Relaxed structures from a DFT study of MoO2Br2 adsorbed on Si-terminated Mo3Si(110) precovered with 14.8 H per nm²

They can include metastable forms and reference structures, such as a clean host or a free molecule. Learned potentials proposed many of the starting structures, and made any amorphous part.

A slab (Br2H20Mo49O2Si24), relaxed in rev-vdW-DF2 with the first 32 atoms held:
97
Lattice="11.9807 0 0 -3.9936 11.2955 0 0 0 22.5" pbc="T T F"
Si 5.99 0 6
Si 9.984 1.412 6
Si 1.997 2.824 6
Si 5.99 4.236 6
Si -1.997 5.648 6
Si 1.997 7.06 6
Si 5.99 8.472 6
Si -1.997 9.884 6
Mo 0.499 0.706 6.865
Mo 3.494 0.706 6.865
Mo -0.499 3.53 6.865
Mo 8.486 3.53 6.865
Mo 4.493 6.354 6.865
Mo 7.488 6.354 6.865
Mo 0.499 9.178 6.865
Mo 3.494 9.178 6.865
Mo 7.987 0.706 7.729
Mo 5.99 2.118 7.729
Mo 3.994 3.53 7.729
Mo 1.997 4.942 7.729
Mo 0 6.354 7.729
Mo -1.997 7.766 7.729
Mo 7.987 9.178 7.729
Mo 5.99 10.589 7.729
Mo 1.498 2.118 8.594
Mo 10.483 2.118 8.594
Mo 6.489 4.942 8.594
Mo 9.485 4.942 8.594
Mo 2.496 7.766 8.594
Mo 5.491 7.766 8.594
Mo -1.498 10.589 8.594
Mo 1.498 10.589 8.594
Si 0.013 0.02 9.445
Si 4.003 1.41 9.39
Si 0.001 4.232 9.384
Si 7.998 7.067 9.434
Si -0.009 8.475 9.445
Si 3.985 9.885 9.43
Si 7.994 2.809 9.46
Si 4.004 5.638 9.492
Mo 9.424 0.648 10.327
Mo 6.54 0.765 10.35
Mo 2.56 3.597 10.323
Mo 1.486 6.306 10.339
Mo -1.46 6.422 10.306
Mo -2.522 9.133 10.347
Mo 6.555 9.255 10.266
Mo 5.499 3.48 10.352
Mo 2.011 0.745 11.127
Mo 0.022 2.138 11.12
Mo 9.992 3.547 11.129
Mo 7.992 4.95 11.116
Mo 6.005 6.396 11.14
Mo 4.009 7.771 11.114
Mo 1.975 9.156 11.101
Mo 0.005 10.598 11.123
Mo 0.425 4.799 12.044
Mo 4.393 2.004 12.062
Mo 8.473 7.664 12.131
Mo 4.336 10.438 12.081
Mo 3.595 5.11 12.234
Mo -0.493 7.867 12.155
Mo 7.57 10.709 12.246
H 3.301 0.45 12.538
H 0.734 0.955 12.545
Mo 7.597 2.191 12.492
H 8.685 3.8 12.528
H 7.34 6.028 12.486
H 3.171 8.831 12.486
H 0.61 9.452 12.497
Si 9.9 1.238 12.643
H -0.694 3.227 12.558
Si 6.124 8.666 12.623
Si 5.941 4.03 12.77
Si -1.896 5.665 12.809
Si 1.654 6.9 12.828
Si 6.01 0.116 12.866
Si 2.102 2.945 12.865
Si -2.072 9.903 12.86
H -1.959 7.984 13.348
H 10.895 0.365 13.699
H 0.791 5.291 13.677
Mo 4.882 6.958 13.711
H 8.909 1.996 13.785
H 4.54 2.352 13.75
H 7.077 3.268 13.826
H 0.432 7.697 13.76
H 7.071 1.369 13.911
O 5.075 4.924 13.887
O 2.893 6.498 13.864
H 7.828 10.177 13.86
H 9.776 5.318 14.236
H -1.626 10.273 14.239
H 1.637 10.888 14.217
H 1.75 2.507 14.257
Br 7.312 7.099 14.837
Br 4.256 9.394 14.759

A slab (Br2H20Mo49O2Si24), relaxed in rev-vdW-DF2 with the first 32 atoms held:
97
Lattice="11.9807 0 0 -3.9936 11.2955 0 0 0 22.5" pbc="T T F"
Si 5.99 0 6
Si 9.984 1.412 6
Si 1.997 2.824 6
Si 5.99 4.236 6
Si -1.997 5.648 6
Si 1.997 7.06 6
Si 5.99 8.472 6
Si -1.997 9.884 6
Mo 0.499 0.706 6.865
Mo 3.494 0.706 6.865
Mo -0.499 3.53 6.865
Mo 8.486 3.53 6.865
Mo 4.493 6.354 6.865
Mo 7.488 6.354 6.865
Mo 0.499 9.178 6.865
Mo 3.494 9.178 6.865
Mo 7.987 0.706 7.729
Mo 5.99 2.118 7.729
Mo 3.994 3.53 7.729
Mo 1.997 4.942 7.729
Mo 0 6.354 7.729
Mo -1.997 7.766 7.729
Mo 7.987 9.178 7.729
Mo 5.99 10.589 7.729
Mo 1.498 2.118 8.594
Mo 10.483 2.118 8.594
Mo 6.489 4.942 8.594
Mo 9.485 4.942 8.594
Mo 2.496 7.766 8.594
Mo 5.491 7.766 8.594
Mo -1.498 10.589 8.594
Mo 1.498 10.589 8.594
Si 0 0.013 9.44
Si 3.998 1.414 9.391
Si 0.007 4.233 9.387
Si 7.997 7.066 9.435
Si -0.002 8.464 9.431
Si 3.989 9.893 9.416
Si 7.987 2.811 9.459
Si 3.989 5.631 9.473
Mo 9.403 0.643 10.326
Mo 6.526 0.769 10.348
Mo 1.482 6.3 10.349
Mo -1.449 6.409 10.328
Mo -2.514 9.126 10.339
Mo 6.54 9.252 10.263
Mo 5.476 3.492 10.353
Mo 2.543 3.581 10.364
Mo 1.997 0.711 11.107
Mo 0.009 2.118 11.11
Mo 9.985 3.551 11.124
Mo 7.982 4.949 11.107
Mo 5.965 6.395 11.146
Mo 3.98 7.78 11.116
Mo 1.998 9.178 11.094
Mo 0.007 10.579 11.117
Mo 4.383 1.989 12.061
Mo 0.409 4.779 12.051
Mo 8.452 7.672 12.066
Mo 4.304 10.379 12.088
Mo -0.464 7.841 12.238
Mo 7.562 10.701 12.217
Mo 3.55 5.04 12.385
H 3.295 0.435 12.515
H 0.719 0.934 12.519
Mo 7.588 2.168 12.474
H -0.7 3.229 12.544
H 8.664 3.777 12.505
H 7.365 6.044 12.467
H 0.558 9.465 12.515
Si 9.907 1.234 12.618
Si 6.125 8.661 12.62
Si 1.879 7.111 12.712
Si 5.969 4.031 12.758
Si 6.004 0.065 12.862
Si 2.077 2.929 12.914
Si -1.852 5.72 12.858
Si -2.09 9.832 12.884
H 10.833 0.303 13.682
Mo 4.884 6.984 13.727
H 0.584 7.699 13.711
H 8.909 1.95 13.765
H 4.487 2.206 13.773
H 7.068 3.225 13.824
H 2.915 4.137 13.756
H 0.526 4.947 13.768
H -1.197 7.401 13.751
H 8.075 10.175 13.785
H 7.063 1.334 13.886
O 5.173 4.964 13.898
O 2.897 6.514 13.905
H 1.681 2.351 14.236
H 9.687 5.31 14.228
H -1.615 10.302 14.226
H 1.598 10.915 14.233
Br 4.172 9.412 14.688
Br 7.318 7.178 14.827

A slab (Br2H20Mo49O2Si24), relaxed in rev-vdW-DF2 with the first 32 atoms held:
97
Lattice="11.9807 0 0 -3.9936 11.2955 0 0 0 22.5" pbc="T T F"
Si 5.99 0 6
Si 9.984 1.412 6
Si 1.997 2.824 6
Si 5.99 4.236 6
Si -1.997 5.648 6
Si 1.997 7.06 6
Si 5.99 8.472 6
Si -1.997 9.884 6
Mo 0.499 0.706 6.865
Mo 3.494 0.706 6.865
Mo -0.499 3.53 6.865
Mo 8.486 3.53 6.865
Mo 4.493 6.354 6.865
Mo 7.488 6.354 6.865
Mo 0.499 9.178 6.865
Mo 3.494 9.178 6.865
Mo 7.987 0.706 7.729
Mo 5.99 2.118 7.729
Mo 3.994 3.53 7.729
Mo 1.997 4.942 7.729
Mo 0 6.354 7.729
Mo -1.997 7.766 7.729
Mo 7.987 9.178 7.729
Mo 5.99 10.589 7.729
Mo 1.498 2.118 8.594
Mo 10.483 2.118 8.594
Mo 6.489 4.942 8.594
Mo 9.485 4.942 8.594
Mo 2.496 7.766 8.594
Mo 5.491 7.766 8.594
Mo -1.498 10.589 8.594
Mo 1.498 10.589 8.594
Si 4.003 1.409 9.39
Si 0 4.233 9.387
Si 8.003 7.07 9.432
Si -0.009 8.474 9.43
Si 3.982 9.886 9.429
Si 0.011 0.018 9.452
Si 7.993 2.812 9.458
Si 3.997 5.637 9.492
Mo 9.416 0.655 10.318
Mo 6.539 0.767 10.348
Mo 2.554 3.595 10.324
Mo 1.466 6.311 10.336
Mo -1.454 6.419 10.321
Mo -2.512 9.133 10.349
Mo 6.547 9.254 10.262
Mo 5.495 3.478 10.35
Mo 2.012 0.736 11.126
Mo 0.024 2.135 11.124
Mo 9.999 3.551 11.13
Mo 7.997 4.946 11.109
Mo 5.998 6.388 11.133
Mo 4.006 7.767 11.119
Mo 1.97 9.154 11.101
Mo 0.002 10.584 11.124
Mo 4.392 2 12.06
Mo 0.424 4.797 12.059
Mo 8.446 7.662 12.079
Mo 4.335 10.442 12.067
Mo 3.602 5.098 12.239
Mo 7.564 10.703 12.217
Mo -0.488 7.858 12.252
H 3.304 0.441 12.532
H 0.73 0.94 12.538
Mo 7.603 2.185 12.488
H 8.679 3.79 12.517
H 7.348 6.029 12.472
H 3.163 8.846 12.488
H 0.559 9.471 12.528
Si 9.911 1.233 12.636
H -0.692 3.238 12.561
Si 6.112 8.663 12.621
Si 5.956 4.024 12.762
Si -1.878 5.722 12.848
Si 1.753 6.947 12.761
Si 6.006 0.116 12.864
Si 2.099 2.948 12.873
Si -2.085 9.845 12.895
H 10.872 0.324 13.691
H 4.54 2.341 13.749
H 0.737 5.152 13.725
Mo 4.892 6.945 13.713
H 0.564 7.764 13.731
H 8.923 1.988 13.777
H 7.086 3.257 13.826
H -1.221 7.412 13.761
H 8.071 10.13 13.773
H 7.079 1.358 13.905
O 5.092 4.911 13.884
O 2.904 6.471 13.87
H 9.736 5.287 14.234
H -1.63 10.334 14.238
H 1.643 10.882 14.216
H 1.759 2.482 14.258
Br 7.346 7.124 14.803
Br 4.252 9.379 14.754

A slab (Br2H20Mo49O2Si24), relaxed in rev-vdW-DF2 with the first 32 atoms held:
97
Lattice="11.9807 0 0 -3.9936 11.2955 0 0 0 22.5" pbc="T T F"
Si 5.99 0 6
Si 9.984 1.412 6
Si 1.997 2.824 6
Si 5.99 4.236 6
Si -1.997 5.648 6
Si 1.997 7.06 6
Si 5.99 8.472 6
Si -1.997 9.884 6
Mo 0.499 0.706 6.865
Mo 3.494 0.706 6.865
Mo -0.499 3.53 6.865
Mo 8.486 3.53 6.865
Mo 4.493 6.354 6.865
Mo 7.488 6.354 6.865
Mo 0.499 9.178 6.865
Mo 3.494 9.178 6.865
Mo 7.987 0.706 7.729
Mo 5.99 2.118 7.729
Mo 3.994 3.53 7.729
Mo 1.997 4.942 7.729
Mo 0 6.354 7.729
Mo -1.997 7.766 7.729
Mo 7.987 9.178 7.729
Mo 5.99 10.589 7.729
Mo 1.498 2.118 8.594
Mo 10.483 2.118 8.594
Mo 6.489 4.942 8.594
Mo 9.485 4.942 8.594
Mo 2.496 7.766 8.594
Mo 5.491 7.766 8.594
Mo -1.498 10.589 8.594
Mo 1.498 10.589 8.594
Si -0.002 0.009 9.441
Si 3.993 1.419 9.377
Si 0.003 4.235 9.388
Si 7.986 7.06 9.399
Si 4.002 9.899 9.407
Si 7.99 2.821 9.487
Si 3.996 5.646 9.472
Si -0.005 8.457 9.458
Mo 9.425 0.63 10.321
Mo 6.534 0.779 10.334
Mo 5.452 3.513 10.349
Mo 1.489 6.293 10.337
Mo -1.456 6.416 10.317
Mo 6.553 9.244 10.284
Mo 2.538 3.591 10.357
Mo -2.511 9.152 10.375
Mo 1.998 0.719 11.103
Mo 0.011 2.123 11.107
Mo 9.997 3.568 11.132
Mo 7.988 4.985 11.137
Mo 3.993 7.804 11.109
Mo 2.012 9.208 11.095
Mo 0.018 10.621 11.101
Mo 5.974 6.419 11.182
Mo 4.367 1.987 12.047
Mo 0.41 4.78 12.047
Mo 8.458 7.662 12.073
Mo 4.295 10.359 12.1
Mo -0.38 7.872 12.183
Mo 7.523 10.73 12.221
Mo 7.592 2.198 12.283
Mo 3.544 5.023 12.359
H 3.295 0.406 12.526
H 0.735 0.885 12.527
H 8.673 3.796 12.515
H 0.634 9.468 12.488
Si 9.872 1.279 12.607
H -0.684 3.234 12.554
H 7.345 6.022 12.554
Si 1.925 7.1 12.686
Si 6.138 8.651 12.69
Si 5.978 3.984 12.76
Si 6.027 0.109 12.86
Si 2.067 2.923 12.915
Si -1.848 5.753 12.868
Si -2.151 9.665 12.984
H 10.802 0.362 13.666
H 8.697 1.735 13.722
H 4.535 2.263 13.744
H 2.915 4.133 13.74
H 0.554 7.54 13.677
H 8.895 8.275 13.683
H -0.852 8.473 13.732
H 6.959 2.989 13.787
H 0.522 4.944 13.764
Mo 4.869 6.959 13.784
O 5.159 4.922 13.869
O 2.894 6.495 13.915
H 7.944 10.414 13.856
H 1.677 2.355 14.243
H 1.625 10.991 14.246
H 9.719 5.354 14.254
H -1.773 10.327 14.267
Br 4.106 9.444 14.655
Br 6.717 7.038 15.472

A slab (Br2H20Mo49O2Si24), relaxed in rev-vdW-DF2 with the first 32 atoms held:
97
Lattice="11.9807 0 0 -3.9936 11.2955 0 0 0 27.5" pbc="T T F"
Si 5.99 0 6
Si 9.984 1.412 6
Si 1.997 2.824 6
Si 5.99 4.236 6
Si -1.997 5.648 6
Si 1.997 7.06 6
Si 5.99 8.472 6
Si -1.997 9.884 6
Mo 0.499 0.706 6.865
Mo 3.494 0.706 6.865
Mo -0.499 3.53 6.865
Mo 8.486 3.53 6.865
Mo 4.493 6.354 6.865
Mo 7.488 6.354 6.865
Mo 0.499 9.178 6.865
Mo 3.494 9.178 6.865
Mo 7.987 0.706 7.729
Mo 5.99 2.118 7.729
Mo 3.994 3.53 7.729
Mo 1.997 4.942 7.729
Mo 0 6.354 7.729
Mo -1.997 7.766 7.729
Mo 7.987 9.178 7.729
Mo 5.99 10.589 7.729
Mo 1.498 2.118 8.594
Mo 10.483 2.118 8.594
Mo 6.489 4.942 8.594
Mo 9.485 4.942 8.594
Mo 2.496 7.766 8.594
Mo 5.491 7.766 8.594
Mo -1.498 10.589 8.594
Mo 1.498 10.589 8.594
Si 3.987 1.414 9.416
Si 7.987 2.821 9.424
Si -0.006 4.225 9.406
Si 3.985 5.633 9.434
Si 7.982 7.047 9.411
Si -0.004 8.451 9.446
Si 3.991 9.89 9.407
Si 7.987 11.286 9.415
Mo 6.534 0.778 10.293
Mo 5.437 3.46 10.287
Mo 1.456 6.303 10.286
Mo -2.516 9.111 10.283
Mo 6.524 9.223 10.347
Mo 9.45 0.648 10.355
Mo 2.526 3.579 10.368
Mo -1.456 6.403 10.363
Mo -0.003 2.087 11.131
Mo 9.973 3.514 11.124
Mo 7.967 4.918 11.122
Mo 5.968 6.342 11.14
Mo 3.981 7.766 11.134
Mo 0.023 10.578 11.107
Mo 1.995 0.681 11.154
Mo 1.98 9.189 11.15
Mo 4.389 1.943 12.13
Mo 0.388 4.786 12.055
Mo 8.392 7.596 12.07
Mo 4.38 10.507 12.125
Mo 7.545 2.275 12.154
Mo 3.554 5.059 12.221
Mo 7.596 10.669 12.153
Mo -0.408 7.878 12.253
H -0.7 3.26 12.525
H 8.696 3.773 12.539
H 7.345 6.08 12.547
H 4.662 6.632 12.547
H 3.374 8.897 12.542
H 3.289 0.412 12.551
H 0.621 1 12.56
Si 6.067 0.14 12.698
Si 5.834 4.049 12.728
Si 1.864 6.914 12.745
Si -2.137 9.716 12.693
Si 9.762 1.221 12.936
Si 6.207 8.615 12.903
Si 2.11 3.056 12.958
Si -1.835 5.86 12.955
H -0.951 9.061 13.649
H 0.384 4.738 13.783
H -0.705 7.163 13.824
H 8.356 7.659 13.8
H 7.244 10.257 13.807
H 4.791 11.005 13.759
H 4.301 2.019 13.854
H 7.692 2.162 13.872
H 3.181 4.58 13.861
H 10.282 1.622 14.276
H 1.76 2.514 14.306
H 9.759 5.296 14.281
H 5.69 8.28 14.265
Br -0.561 11.248 16
O -2.134 8.456 16.975
Mo -1.392 9.779 17.72
O -0.096 9.183 18.624
Br -2.951 10.881 19.18

A slab (H20Mo48Si24), relaxed in rev-vdW-DF2 with the first 32 atoms held:
92
Lattice="11.9807 0 0 -3.9936 11.2955 0 0 0 22.5" pbc="T T F"
Si 5.99 0 6
Si 9.984 1.412 6
Si 1.997 2.824 6
Si 5.99 4.236 6
Si -1.997 5.648 6
Si 1.997 7.06 6
Si 5.99 8.472 6
Si -1.997 9.884 6
Mo 0.499 0.706 6.865
Mo 3.494 0.706 6.865
Mo -0.499 3.53 6.865
Mo 8.486 3.53 6.865
Mo 4.493 6.354 6.865
Mo 7.488 6.354 6.865
Mo 0.499 9.178 6.865
Mo 3.494 9.178 6.865
Mo 7.987 0.706 7.729
Mo 5.99 2.118 7.729
Mo 3.994 3.53 7.729
Mo 1.997 4.942 7.729
Mo 0 6.354 7.729
Mo -1.997 7.766 7.729
Mo 7.987 9.178 7.729
Mo 5.99 10.589 7.729
Mo 1.498 2.118 8.594
Mo 10.483 2.118 8.594
Mo 6.489 4.942 8.594
Mo 9.485 4.942 8.594
Mo 2.496 7.766 8.594
Mo 5.491 7.766 8.594
Mo -1.498 10.589 8.594
Mo 1.498 10.589 8.594
Si -0.003 0.004 9.443
Si 3.997 1.408 9.418
Si 7.996 2.813 9.44
Si 0.001 4.231 9.407
Si 7.981 7.066 9.423
Si -0.007 8.484 9.425
Si 3.994 9.872 9.43
Si 3.999 5.644 9.456
Mo 9.418 0.639 10.314
Mo 6.505 0.786 10.335
Mo 5.514 3.446 10.306
Mo 2.541 3.578 10.334
Mo 1.432 6.301 10.294
Mo -1.438 6.414 10.324
Mo -2.547 9.126 10.343
Mo 6.559 9.24 10.305
Mo 1.983 0.714 11.138
Mo 0.009 2.121 11.13
Mo 9.986 3.546 11.124
Mo 8.003 4.956 11.098
Mo 1.975 9.164 11.087
Mo -0.003 10.58 11.133
Mo 5.994 6.367 11.172
Mo 3.991 7.739 11.171
Mo 4.398 10.447 11.991
Mo 4.377 1.982 12.105
Mo 0.408 4.768 12.107
Mo 3.537 5.004 12.083
Mo 8.458 7.716 12.084
Mo -0.491 7.801 12.147
Mo 7.55 10.713 12.304
Mo 7.551 2.22 12.439
H 3.286 0.451 12.547
H 8.661 3.818 12.512
H 7.416 6.089 12.507
H 3.214 8.962 12.505
H 0.618 9.415 12.477
H 0.72 0.943 12.566
Si 9.868 1.265 12.644
H -0.683 3.216 12.574
Si 5.797 4.136 12.699
Si 1.918 6.848 12.696
Si 6.056 8.581 12.688
Si 6.018 0.154 12.85
Si -1.855 5.654 12.831
Si -2.077 9.883 12.845
Si 2.114 2.966 12.936
H -1.971 7.835 13.352
H 0.814 7.612 13.634
H 10.856 0.414 13.719
H 6.944 3.418 13.715
H 4.418 1.916 13.834
H 8.872 2.048 13.755
H 0.332 4.895 13.832
H 7.021 1.474 13.895
H 7.895 10.305 13.939
H 9.56 5.407 14.198
H -1.564 10.2 14.215
H 1.861 10.782 14.182
H 1.711 2.406 14.27
